Calculated properties

ilmenite MgO3Sn
functional: Boltzmann equation in r2SCAN
off-diagonal fraction κ_OD/κ_L at room temperature (BTE, r2SCAN): 2.06 %
ratio of κ_L in the most conductive direction to that in the least conductive at room temperature (Boltzmann transport, r²SCAN): 1.07
minimum over directions of the lattice thermal conductivity κ_l at room temperature from r2SCAN Boltzmann transport: 13.12 W m-1 K-1
⟨Γ/ω⟩ (phonon BTE, r2SCAN, 300 K): 1.25 %
avg. lattice thermal conductivity (LTC) at room temperature with the r2SCAN meta-GGA: 13.74 W m-1 K-1
experimental value: MgO3Sn (phase not stated): thermal conductivity = 0.0761 W/(cm K), or 7.61 W/(m K) (317.3 K, bulk density 5.18 g/cm3, water absorption 0.26%)

Cd4Se3Te in No. 25
functional: Boltzmann equation in r2SCAN+rVV10
off-diagonal fraction κ_OD/κ_L at room temperature (BTE, r2SCAN): 3.14 %
ratio of κ_L in the most conductive direction to that in the least conductive at room temperature (Boltzmann transport, r²SCAN): 1.12
minimum over directions of the lattice thermal conductivity κ_l at room temperature from r2SCAN Boltzmann transport: 3.48 W m-1 K-1
⟨Γ/ω⟩ (phonon BTE, r2SCAN, 300 K): 2.98 %
orientation-averaged phonon thermal conductivity at room temperature from r²SCAN Boltzmann transport calculations: 3.76 W m-1 K-1

CsMgS3Sc in No. 63
functional: Boltzmann equation in r2SCAN
off-diagonal fraction κ_OD/κ_L at room temperature (BTE, r2SCAN): 7.00 %
ratio of κ_L in the most conductive direction to that in the least conductive at room temperature (Boltzmann transport, r²SCAN): 3.53
minimum over directions of the lattice thermal conductivity κ_l at room temperature from r2SCAN Boltzmann transport: 0.91 W m-1 K-1
⟨Γ/ω⟩ (phonon BTE, r2SCAN, 300 K): 2.50 %
orientation-averaged phonon thermal conductivity at room temperature from r²SCAN Boltzmann transport calculations: 2.23 W m-1 K-1
direction-averaged κ_L (r2SCAN, 300 K, 20 nm grains): 1.4 W m-1 K-1

B4Mg in No. 62
functional: Boltzmann equation in r2SCAN
off-diagonal fraction κ_OD/κ_L at room temperature (BTE, r2SCAN): 4.35 %
ratio of κ_L in the most conductive direction to that in the least conductive at room temperature (Boltzmann transport, r²SCAN): 1.68
minimum over directions of the lattice thermal conductivity κ_l at room temperature from r2SCAN Boltzmann transport: 10.03 W m-1 K-1
⟨Γ/ω⟩ (phonon BTE, r2SCAN, 300 K): 1.12 %
avg. lattice thermal conductivity (LTC) at room temperature with the r2SCAN meta-GGA: 12.98 W m-1 K-1

Lu2O6W in No. 13
functional: Boltzmann equation in r2SCAN
off-diagonal fraction κ_OD/κ_L at room temperature (BTE, r2SCAN): 9.65 %
ratio of κ_L in the most conductive direction to that in the least conductive at room temperature (Boltzmann transport, r²SCAN): 1.30
minimum over directions of the lattice thermal conductivity κ_l at room temperature from r2SCAN Boltzmann transport: 4.38 W m-1 K-1
⟨Γ/ω⟩ (phonon BTE, r2SCAN, 300 K): 1.95 %
orientation-averaged phonon thermal conductivity at room temperature from r²SCAN Boltzmann transport calculations: 5.10 W m-1 K-1

Hg2S3Zn in No. 36
functional: Boltzmann equation in r2SCAN
off-diagonal fraction κ_OD/κ_L at room temperature (BTE, r2SCAN): 15.14 %
ratio of κ_L in the most conductive direction to that in the least conductive at room temperature (Boltzmann transport, r²SCAN): 1.60
minimum over directions of the lattice thermal conductivity κ_l at room temperature from r2SCAN Boltzmann transport: 0.63 W m-1 K-1
⟨Γ/ω⟩ (phonon BTE, r2SCAN, 300 K): 4.73 %
orientation-averaged phonon thermal conductivity at room temperature from r²SCAN Boltzmann transport calculations: 0.77 W m-1 K-1

Hg2SeTe3Zn2 in No. 5
functional: Boltzmann equation in r2SCAN+rVV10
off-diagonal fraction κ_OD/κ_L at room temperature (BTE, r2SCAN): 9.80 %
ratio of κ_L in the most conductive direction to that in the least conductive at room temperature (Boltzmann transport, r²SCAN): 1.25
minimum over directions of the lattice thermal conductivity κ_l at room temperature from r2SCAN Boltzmann transport: 0.79 W m-1 K-1
⟨Γ/ω⟩ (phonon BTE, r2SCAN, 300 K): 4.90 %
orientation-averaged phonon thermal conductivity at room temperature from r²SCAN Boltzmann transport calculations: 0.90 W m-1 K-1

InSe3Si in No. 162
functional: Boltzmann equation in r2SCAN+rVV10
off-diagonal fraction κ_OD/κ_L at room temperature (BTE, r2SCAN): 3.58 %
lattice thermal conductivity anisotropy κ_max/κ_min at room temperature (dispersion-corrected r2SCAN): 2.76
minimum over directions of the lattice thermal conductivity κ_l at room temperature from r2SCAN Boltzmann transport: 1.54 W m-1 K-1
mean phonon Γ/ω (r2SCAN+vdW, 300 K): 1.8 %
orientation-averaged phonon thermal conductivity at room temperature from r²SCAN Boltzmann transport calculations: 3.35 W m-1 K-1

Ca2Ga2O5 in No. 61
functional: Boltzmann equation in r2SCAN
off-diagonal fraction κ_OD/κ_L at room temperature (BTE, r2SCAN): 30.03 %
⟨Γ/ω⟩ (phonon BTE, r2SCAN, 300 K): 3.09 %

Ag2AlBSe4 in No. 82
functional: Boltzmann equation in r2SCAN
off-diagonal fraction κ_OD/κ_L at room temperature (BTE, r2SCAN): 22.00 %
ratio of κ_L in the most conductive direction to that in the least conductive at room temperature (Boltzmann transport, r²SCAN): 1.32
minimum over directions of the lattice thermal conductivity κ_l at room temperature from r2SCAN Boltzmann transport: 0.60 W m-1 K-1
⟨Γ/ω⟩ (phonon BTE, r2SCAN, 300 K): 4.70 %
orientation-averaged phonon thermal conductivity at room temperature from r²SCAN Boltzmann transport calculations: 0.73 W m-1 K-1

Sr3Ga2O6 in I4/mmm
functional: Boltzmann equation in r2SCAN
off-diagonal fraction κ_OD/κ_L at room temperature (BTE, r2SCAN): 9.70 %
ratio of κ_L in the most conductive direction to that in the least conductive at room temperature (Boltzmann transport, r²SCAN): 1.38
minimum over directions of the lattice thermal conductivity κ_l at room temperature from r2SCAN Boltzmann transport: 4.49 W m-1 K-1
⟨Γ/ω⟩ (phonon BTE, r2SCAN, 300 K): 2.96 %
avg. lattice thermal conductivity (LTC) at room temperature with the r2SCAN meta-GGA: 5.64 W m-1 K-1

Ca2O3Zn in No. 36
functional: Boltzmann equation in r2SCAN
off-diagonal fraction κ_OD/κ_L at room temperature (BTE, r2SCAN): 3.17 %
ratio of κ_L in the most conductive direction to that in the least conductive at room temperature (Boltzmann transport, r²SCAN): 2.27
lattice thermal conductivity along the least conductive direction at room temperature (r2SCAN): 7.80 W m-1 K-1
⟨Γ/ω⟩ (phonon BTE, r2SCAN, 300 K): 2.07 %
orientation-averaged phonon thermal conductivity at room temperature from r²SCAN Boltzmann transport calculations: 11.48 W m-1 K-1

AlCr3Mg2S8 in No. 166
functional: Boltzmann equation in r2SCAN
off-diagonal fraction κ_OD/κ_L at room temperature (BTE, r2SCAN): 1.62 %
⟨Γ/ω⟩ (phonon BTE, r2SCAN, 300 K): 0.57 %

GeS2 in I-42d
functional: Boltzmann equation in r2SCAN
off-diagonal fraction κ_OD/κ_L at room temperature (BTE, r2SCAN): 1.01 %
ratio of κ_L in the most conductive direction to that in the least conductive at room temperature (Boltzmann transport, r²SCAN): 1.37
minimum over directions of the lattice thermal conductivity κ_l at room temperature from r2SCAN Boltzmann transport: 6.55 W m-1 K-1
⟨Γ/ω⟩ (phonon BTE, r2SCAN, 300 K): 0.63 %
orientation-averaged phonon thermal conductivity at room temperature from r²SCAN Boltzmann transport calculations: 7.36 W m-1 K-1

kesterite BeCu2Se4Sn
functional: Boltzmann equation in r2SCAN
off-diagonal fraction κ_OD/κ_L at room temperature (BTE, r2SCAN): 1.65 %
ratio of κ_L in the most conductive direction to that in the least conductive at room temperature (Boltzmann transport, r²SCAN): 1.03
minimum over directions of the lattice thermal conductivity κ_l at room temperature from r2SCAN Boltzmann transport: 6.25 W m-1 K-1
⟨Γ/ω⟩ (phonon BTE, r2SCAN, 300 K): 1.87 %
orientation-averaged phonon thermal conductivity at room temperature from r²SCAN Boltzmann transport calculations: 6.31 W m-1 K-1

ilmenite-type LiAsO3 in R-3
functional: Boltzmann equation in r2SCAN
off-diagonal fraction κ_OD/κ_L at room temperature (BTE, r2SCAN): 1.95 %
ratio of κ_L in the most conductive direction to that in the least conductive at room temperature (Boltzmann transport, r²SCAN): 3.91
lattice thermal conductivity along the least conductive direction at room temperature (r2SCAN): 7.30 W m-1 K-1
⟨Γ/ω⟩ (phonon BTE, r2SCAN, 300 K): 1.50 %
orientation-averaged phonon thermal conductivity at room temperature from r²SCAN Boltzmann transport calculations: 21.47 W m-1 K-1